Simulation summary

Nb₂Fe₃Al [#194] by r2SCAN meta-GGA => plasma energy 2.27 eV, rms Fermi velocity ⟨v_F²⟩^(1/2) 1.79 ×10⁵ m/s, resistivity–mean free path product (ρλ) 19.3 ×10⁻¹⁶ Ω m², ħω_p,min 2.12 eV, highest plasma frequency ω_p in any direction 2.54 eV, ρ_0λ along the best axis 14.7 ×10⁻¹⁶ Ω m²
Au₅Ge₂ [#15] by r2SCAN meta-GGA => plasma energy 4.58 eV, rms Fermi velocity ⟨v_F²⟩^(1/2) 6.62 ×10⁵ m/s, resistivity–mean free path product (ρλ) 16.5 ×10⁻¹⁶ Ω m², ħω_p,min 4.28 eV, highest plasma frequency ω_p in any direction 4.94 eV, ρ_0λ along the best axis 14.3 ×10⁻¹⁶ Ω m²
CoNiZn₂ [#123] by r2SCAN meta-GGA => plasma energy 3.72 eV, rms Fermi velocity ⟨v_F²⟩^(1/2) 4.14 ×10⁵ m/s, resistivity–mean free path product (ρλ) 16.3 ×10⁻¹⁶ Ω m², ħω_p,min 3.59 eV, highest plasma frequency ω_p in any direction 3.79 eV, ρ_0λ along the best axis 16.2 ×10⁻¹⁶ Ω m²
ScAg₂Zn₆ [#71] by r2SCAN meta-GGA => plasma energy 5.17 eV, rms Fermi velocity ⟨v_F²⟩^(1/2) 6.78 ×10⁵ m/s, resistivity–mean free path product (ρλ) 13.5 ×10⁻¹⁶ Ω m², ħω_p,min 4.85 eV, highest plasma frequency ω_p in any direction 5.59 eV, ρ_0λ along the best axis 11.9 ×10⁻¹⁶ Ω m²
YOsB₂ [#62] by r2SCAN meta-GGA => plasma energy 1.86 eV, rms Fermi velocity ⟨v_F²⟩^(1/2) 2.16 ×10⁵ m/s, resistivity–mean free path product (ρλ) 33.2 ×10⁻¹⁶ Ω m², ħω_p,min 1.64 eV, highest plasma frequency ω_p in any direction 2.05 eV, ρ_0λ along the best axis 29.0 ×10⁻¹⁶ Ω m²
zirconium monoarsenide [#225] by r2SCAN meta-GGA => plasma energy 6.12 eV, rms Fermi velocity ⟨v_F²⟩^(1/2) 7.54 ×10⁵ m/s, resistivity–mean free path product (ρλ) 10.2 ×10⁻¹⁶ Ω m²
Sc₂MgPd₂ [#127] by r2SCAN meta-GGA => plasma energy 3.94 eV, rms Fermi velocity ⟨v_F²⟩^(1/2) 3.89 ×10⁵ m/s, resistivity–mean free path product (ρλ) 14.2 ×10⁻¹⁶ Ω m², ħω_p,min 2.64 eV, highest plasma frequency ω_p in any direction 4.46 eV, ρ_0λ along the best axis 11.8 ×10⁻¹⁶ Ω m²
Ti₂Co₂In [#71] by r2SCAN meta-GGA => plasma energy 2.37 eV, rms Fermi velocity ⟨v_F²⟩^(1/2) 2.26 ×10⁵ m/s, resistivity–mean free path product (ρλ) 22.6 ×10⁻¹⁶ Ω m², ħω_p,min 1.83 eV, highest plasma frequency ω_p in any direction 2.92 eV, ρ_0λ along the best axis 16.5 ×10⁻¹⁶ Ω m²
NiPtZn₆ [#69] by r2SCAN meta-GGA => plasma energy 7.26 eV, rms Fermi velocity ⟨v_F²⟩^(1/2) 9.55 ×10⁵ m/s, resistivity–mean free path product (ρλ) 9.51 ×10⁻¹⁶ Ω m², ħω_p,min 6.51 eV, highest plasma frequency ω_p in any direction 8.00 eV, ρ_0λ along the best axis 8.17 ×10⁻¹⁶ Ω m²
Sc₂AgIn [#123] by r2SCAN meta-GGA => plasma energy 4.04 eV, rms Fermi velocity ⟨v_F²⟩^(1/2) 4.26 ×10⁵ m/s, resistivity–mean free path product (ρλ) 13.5 ×10⁻¹⁶ Ω m², ħω_p,min 3.96 eV, highest plasma frequency ω_p in any direction 4.20 eV, ρ_0λ along the best axis 12.7 ×10⁻¹⁶ Ω m²
Mg8Pt2In [C2/m] by r2SCAN meta-GGA => plasma energy 5.18 eV, rms Fermi velocity ⟨v_F²⟩^(1/2) 8.02 ×10⁵ m/s, resistivity–mean free path product (ρλ) 15.8 ×10⁻¹⁶ Ω m², ħω_p,min 4.29 eV, highest plasma frequency ω_p in any direction 5.70 eV, ρ_0λ along the best axis 13.1 ×10⁻¹⁶ Ω m²
V2Ni9Ga [P4/mmm] by r2SCAN meta-GGA => plasma energy 2.45 eV, rms Fermi velocity ⟨v_F²⟩^(1/2) 1.90 ×10⁵ m/s, resistivity–mean free path product (ρλ) 19.1 ×10⁻¹⁶ Ω m², ħω_p,min 1.89 eV, highest plasma frequency ω_p in any direction 2.68 eV, ρ_0λ along the best axis 15.4 ×10⁻¹⁶ Ω m²
NiNb₄C₂S₄ [#10] by r2SCAN meta-GGA => plasma energy 2.88 eV, rms Fermi velocity ⟨v_F²⟩^(1/2) 4.05 ×10⁵ m/s, resistivity–mean free path product (ρλ) 26.2 ×10⁻¹⁶ Ω m², ħω_p,min 1.18 eV, highest plasma frequency ω_p in any direction 3.80 eV, ρ_0λ along the best axis 16.2 ×10⁻¹⁶ Ω m²
Sr2Ag4In5 [Fmmm] by r2SCAN meta-GGA => plasma energy 4.32 eV, rms Fermi velocity ⟨v_F²⟩^(1/2) 6.93 ×10⁵ m/s, resistivity–mean free path product (ρλ) 19.6 ×10⁻¹⁶ Ω m², ħω_p,min 4.06 eV, highest plasma frequency ω_p in any direction 4.56 eV, ρ_0λ along the best axis 18.5 ×10⁻¹⁶ Ω m²
AlTeSe₄ [#10] by r²SCAN+rVV10 => plasma energy 2.91 eV, rms Fermi velocity ⟨v_F²⟩^(1/2) 5.22 ×10⁵ m/s, resistivity–mean free path product (ρλ) 32.0 ×10⁻¹⁶ Ω m², ħω_p,min 1.82 eV, highest plasma frequency ω_p in any direction 3.60 eV, ρ_0λ along the best axis 21.4 ×10⁻¹⁶ Ω m²
G-phase Hf₆Co₇Al₁₆ by r2SCAN meta-GGA => plasma energy 2.22 eV, rms Fermi velocity ⟨v_F²⟩^(1/2) 2.17 ×10⁵ m/s, resistivity–mean free path product (ρλ) 25.9 ×10⁻¹⁶ Ω m², charge-current spin polarization P_j 13 %
Y₃ZnSi₂ [#62] by r2SCAN meta-GGA => plasma energy 1.76 eV, rms Fermi velocity ⟨v_F²⟩^(1/2) 2.52 ×10⁵ m/s, resistivity–mean free path product (ρλ) 42.4 ×10⁻¹⁶ Ω m², ħω_p,min 1.30 eV, highest plasma frequency ω_p in any direction 2.43 eV, ρ_0λ along the best axis 22.2 ×10⁻¹⁶ Ω m²
Pt₂AuZn [#123] by r2SCAN meta-GGA => plasma energy 7.42 eV, rms Fermi velocity ⟨v_F²⟩^(1/2) 9.59 ×10⁵ m/s, resistivity–mean free path product (ρλ) 8.93 ×10⁻¹⁶ Ω m², ħω_p,min 7.22 eV, highest plasma frequency ω_p in any direction 7.52 eV, ρ_0λ along the best axis 8.31 ×10⁻¹⁶ Ω m²
FeAuAl₂ [#123] by r2SCAN meta-GGA => plasma energy 3.94 eV, rms Fermi velocity ⟨v_F²⟩^(1/2) 4.69 ×10⁵ m/s, resistivity–mean free path product (ρλ) 16.3 ×10⁻¹⁶ Ω m², ħω_p,min 3.84 eV, highest plasma frequency ω_p in any direction 3.99 eV, ρ_0λ along the best axis 15.4 ×10⁻¹⁶ Ω m²
YSn₂Te₄ [#63] by r²SCAN+rVV10 => plasma energy 2.64 eV, rms Fermi velocity ⟨v_F²⟩^(1/2) 4.45 ×10⁵ m/s, resistivity–mean free path product (ρλ) 33.3 ×10⁻¹⁶ Ω m², ħω_p,min 2.17 eV, highest plasma frequency ω_p in any direction 3.36 eV, ρ_0λ along the best axis 21.9 ×10⁻¹⁶ Ω m²
Zr₄ZnSnC₂ [#187] by r2SCAN meta-GGA => plasma energy 3.53 eV, rms Fermi velocity ⟨v_F²⟩^(1/2) 4.17 ×10⁵ m/s, resistivity–mean free path product (ρλ) 19.7 ×10⁻¹⁶ Ω m², ħω_p,min 1.49 eV, highest plasma frequency ω_p in any direction 4.19 eV, ρ_0λ along the best axis 14.4 ×10⁻¹⁶ Ω m²
Sr₃Pd₂Ga [#62] by r2SCAN meta-GGA => plasma energy 2.23 eV, rms Fermi velocity ⟨v_F²⟩^(1/2) 2.87 ×10⁵ m/s, resistivity–mean free path product (ρλ) 32.4 ×10⁻¹⁶ Ω m², ħω_p,min 1.66 eV, highest plasma frequency ω_p in any direction 3.00 eV, ρ_0λ along the best axis 21.9 ×10⁻¹⁶ Ω m²
NiFeCr₄S₈ [#216] by r2SCAN meta-GGA => plasma energy 0.19 eV, rms Fermi velocity ⟨v_F²⟩^(1/2) 0.85 ×10⁵ m/s, charge-current spin polarization P_j 99 %
Ba₃Si₂N₄ [#74] by r2SCAN meta-GGA => plasma energy 1.97 eV, rms Fermi velocity ⟨v_F²⟩^(1/2) 3.27 ×10⁵ m/s, resistivity–mean free path product (ρλ) 45.8 ×10⁻¹⁶ Ω m², ħω_p,min 0.70 eV, highest plasma frequency ω_p in any direction 2.41 eV, ρ_0λ along the best axis 30.1 ×10⁻¹⁶ Ω m²